Calculated properties

| Crystal | Symmetry | Theory | Total magnetic moment per atom [μB/atom] |
|---|---|---|---|
| AlTi2O5 | #63 | r²SCAN | 0.12 |
| RePoS | #216 | r²SCAN | 0.00 |
| LiNbO3-type MgSnO3 | - | HSE06 | 0.00 |
| CaP5 | #11 | r²SCAN | 0.00 |